Calculations on vacancy-mediated Nb diffusion on the Ir sublattice in fcc iridium (Fm-3m, cubic) (path: the lowest for long-range travel) with RPBE (remark: a rival form or path lies close; the same calculation in PBEsol missed its lab check) yield a minimum eigenvalue of ΔP<sub>ij</sub> = P<sub>ij</sub>(saddle) − ⟨P<sub>ij</sub>(ground state)⟩, averaged over orientations, P being the elastic dipole tensor (positive for expansion) of -3.7 eV, an intermediate principal value of the saddle-point elastic dipole tensor relative to the orientation-averaged ground state (positive = expansive) of 6.5 eV and a highest principal value of the activation elastic dipole tensor (saddle point minus orientation-averaged ground state, positive for expansion) of 19.5 eV.
With RPBE//PBE0-D3(BJ), we obtain for the gas-phase reaction CH3CH2CH3 → C2H5 + CH3 a ΔH<sub>rxn</sub> at 298 K of 332.7 kJ/mol.
Calculations on the gas-phase reaction Rh(MeCp)(chd) → Rh(chd) + MeCp (chd: 1,3-cyclohexadiene) with ωB97M-V//PBE0-D3(BJ) (remark: not checked against measurements; unsure, as CCSD(T) disagrees; a structure keeps a stray imaginary mode) yield a reaction enthalpy for bond cleavage at 298 K of 429.2 kJ/mol, a G(products) − G(reactants) at 298 K and 1 bar of 363 kJ/mol, a G(products) − G(reactants) at 500 K and 1 bar of 317 kJ/mol and a G(products) − G(reactants) at 700 K and 1 bar of 273 kJ/mol.
Calculations on a MeC(NMe)2 adsorbate layer on Ni(111) (0.85 nm² cell, Me-amd: N,N'-dimethylacetamidinate) with rev-vdW-DF2 (remark: at best metastable in rev-vdW-DF2; a forced packing, past saturation) yield a work function Φ at 4.7 nm⁻² of 2.29 eV and a layer-averaged Bader charge of the adsorbates at a surface density of 4.7 nm⁻² of -0.52 e.
With HSE06, we obtain for vanadium (V, which isn't a vacancy) on Si's site in diamond cubic Si (Fd-3m) (remark: this method missed its lab check) a highest thermodynamically stable charge state of 0.00 e and a minimum stable charge state of -1 e.
With PBE0-D3(BJ)//ωB97X-D3(BJ), we obtain for the gas-phase dissociation TiCl(OMe)3 → Ti(OMe)3 + Cl (remark: not checked against measurements) a bond dissociation energy at 0 K of 4.25 eV.
With r2SCAN+rVV10, we obtain for a free-standing ZrO<sub>2</sub> slab (parent phase: polar orthorhombic Pca21, orientation: (110), cation layers: 8) (bulk P along [001], NH-substituted surfaces (1 O replaced per 37 Å² on each)) (remark: not checked against measurements) a surface relaxation of the metal-layer spacing d_1,2 compared with the bulk crystal (first layer outermost, mean of both surfaces) of -15.2 %, a surface relaxation of the metal-layer spacing d_2,3 compared with the bulk crystal (first layer outermost, mean of both surfaces) of 6.9 %, a surface relaxation of the metal-layer spacing d_3,4 compared with the bulk crystal (first layer outermost, mean of both surfaces) of -4.9 % and a surface relaxation of the metal-layer spacing d_4,5 compared with the bulk crystal (first layer outermost, mean of both surfaces) of 2.9 %.
With HSE06-D3(BJ)//r2SCAN+rVV10, we obtain for the reaction CBr4(g) → CBr3* + Br* (dissociative adsorption; CBr3 goes to the P atom and Br to the In atom) at two top atoms that surface each other across a trough (bare In and bare P) on clean InP(110) surface (1.47 nm² supercell) (remark: r2SCAN+rVV10 missed its lab check on barriers) an activation barrier from the adsorbed state of 0.59 eV, an E<sub>TS</sub> − E(separated reactants) of -0.27 eV and an energetic span δE, max(E<sub>j</sub> − E<sub>i</sub>) with state j after state i of 0.71 eV.
Calculations on the reaction [C5H7O2]* + MoOCl4 → Cl* + [C5H7O2]MoOCl3* at a full inhibitor layer of acetylacetone (enol) (bound by Hacac → C5H7O2* + ½ H2; 3.4 per nm²) on bare TiN(100) (1.78 nm² cell, gas at 10 Pa) with transition-state theory on optB88-vdW//r2SCAN+rVV10 (remark: not checked against measurements; each molecule is taken to wait as the bound ion; from a constrained structure, not a true saddle; its electronic state is in doubt; the adsorbed precursor is ionized, so this holds only at about one per cell; the top may be a constrained point on the way into the layer; with estimated vibrations) yield a log10 of the rate constant from the adsorbed state in s⁻¹ at 400 °C of -6.6.
With scalar-relativistic CCSD(T), we obtain for an isolated pair of neutral O and Fe atoms (lowest electronic state found, relative to the separate atoms) (remark: not checked against measurements) an interatomic potential energy U(r) at r = 0.9 Å of 35.18 eV, an interatomic potential energy U(r) at r = 1 Å of 19.17 eV, an interatomic potential energy U(r) at r = 1.1 Å of 9.410 eV, an interatomic potential energy U(r) at r = 1.2 Å of 3.385 eV, an interatomic potential energy U(r) at r = 1.3 Å of -0.498 eV and an interatomic potential energy U(r) at r = 1.4 Å of -2.543 eV.
With r2SCAN+rVV10, we obtain for vacancy-compensated Ca-doped Hf<sub>0.5</sub>Zr<sub>0.5</sub>O<sub>2</sub> (monoclinic, P21/c) with 3.12% Ca on cation sites and 1.56% vacancies on O sites (-3% biaxial strain relative to the polar phase's (001) plane, lowest-energy orientation for this phase, one Zr<sub>16</sub>Hf<sub>15</sub>CaO<sub>63</sub> SQS cell) a Born effective charge Z* of Ca (average) of 2.59 e, a Born effective charge Z* of Hf (average) of 5.17 e, a Born effective charge Z* of Zr (average) of 5.24 e and a Born effective charge Z* of O (average) of -2.60 e.
With PBEsol on r2SCAN geometries, we obtain for an extra Tl atom in amorphous Si3N4 (charge +2, Fermi level at mid-gap, mean over cells' lowest sites) (remark: not checked against measurements; a learned potential made the glass; charge or spin leaves the guest in some cells; the guest binds to a flaw of the glass in some cells; the glass settled further in some cells) an incorporation energy with respect to bulk Tl of 3.09 eV and an E<sub>sol</sub> vs. isolated Tl atom of 0.71 eV.